{"formula": "monoclinic Sr3In2As4", "sg": "C2/m, No. 12", "case": "(110) surface plane, 12.1 Å slab", "xc": "rev-vdW-DF2", "ionisation energy [eV]": 3.76}
{"formula": "MgTe", "case": "(010)-oriented film, ~14 Å thick", "xc": "r2SCAN", "ionisation energy [eV]": 6.11}